Calculated properties

compound, space group, method, result
Li2TeCl6, "P4_2/mnm, #136", r2SCAN+rVV10, frequency of the lowest-lying optical mode -27 cm⁻¹
BiSn2Se3Br, Cm, r2SCAN+rVV10, frequency of the lowest-lying optical mode 41 cm⁻¹; highest phonon frequency at Γ with the non-analytical term correction 180 cm⁻¹
Al(SCN)Cl2, Pmc21, r2SCAN+rVV10, frequency of the lowest-lying optical mode 27 cm⁻¹; highest phonon frequency at Γ with the non-analytical term correction 2236 cm⁻¹; total width of the hyperbolic bands 270 cm⁻¹; lowest polar phonon frequency 200 cm⁻¹
PbPrCl5, "P-6m2, #187", r2SCAN+rVV10, frequency of the lowest-lying optical mode -10 cm⁻¹
LiCuF4, "I4/mcm, #140", r2SCAN+rVV10, frequency of the lowest-lying optical mode 48 cm⁻¹; highest phonon frequency at Γ with the non-analytical term correction 694 cm⁻¹; ν(Li) for oscillation in unison with its own images 224 cm⁻¹
KTi3O5N, Cmcm, r2SCAN+rVV10, frequency of the lowest-lying optical mode 51 cm⁻¹; highest phonon frequency at Γ with the non-analytical term correction 807 cm⁻¹; total width of the hyperbolic bands 503 cm⁻¹; lowest polar phonon frequency 51 cm⁻¹
Cs2Pd3S4, "Fmmm, #69", r2SCAN+rVV10, frequency of the lowest-lying optical mode 55 cm⁻¹; highest phonon frequency at Γ with the non-analytical term correction 358 cm⁻¹
NaScSe2, "R-3m, #166", r2SCAN+rVV10, frequency of the lowest-lying optical mode 133 cm⁻¹; highest phonon frequency at Γ with the non-analytical term correction 307 cm⁻¹; total width of the hyperbolic bands 78 cm⁻¹
K2Cu5Te5, "Cmcm, #63", r2SCAN meta-GGA, frequency of the lowest-lying optical mode 17 cm⁻¹; highest Γ-point phonon frequency without LO–TO splitting 195 cm⁻¹; ν(K) for oscillation in unison with its own images 89 cm⁻¹
HgNb2O6, C2/m, r2SCAN+D4, frequency of the lowest-lying optical mode 66 cm⁻¹; highest phonon frequency at Γ with the non-analytical term correction 915 cm⁻¹; total width of the hyperbolic bands 634 cm⁻¹; lowest polar phonon frequency 66 cm⁻¹
SrPb2I6, "P-31m, #162", r2SCAN+rVV10, frequency of the lowest-lying optical mode 21 cm⁻¹; highest vibrational frequency 141 cm⁻¹
YB3O6, "C2/c, #15", r2SCAN+rVV10, frequency of the lowest-lying optical mode 109 cm⁻¹; highest phonon frequency at Γ with the non-analytical term correction 1588 cm⁻¹; total width of the hyperbolic bands 785 cm⁻¹; lowest polar phonon frequency 166 cm⁻¹
K3SbTe3, "P2_13, #198", r2SCAN+rVV10, frequency of the lowest-lying optical mode 29 cm⁻¹; highest phonon frequency at Γ with the non-analytical term correction 177 cm⁻¹
La4BC5, "P4/mmm, #123", r2SCAN meta-GGA, frequency of the lowest-lying optical mode -22 cm⁻¹; highest Γ-point phonon frequency without LO–TO splitting 1506 cm⁻¹
ZrV2H3, "C2, #5", r2SCAN meta-GGA, frequency of the lowest-lying optical mode 151 cm⁻¹; highest Γ-point phonon frequency without LO–TO splitting 1523 cm⁻¹; ν(H) for oscillation in unison with its own images 1271 cm⁻¹
KZnAs, "P6_3/mmc, #194", r2SCAN+rVV10, frequency of the lowest-lying optical mode 51 cm⁻¹; highest phonon frequency at Γ with the non-analytical term correction 272 cm⁻¹; ν(K) for oscillation in unison with its own images 116 cm⁻¹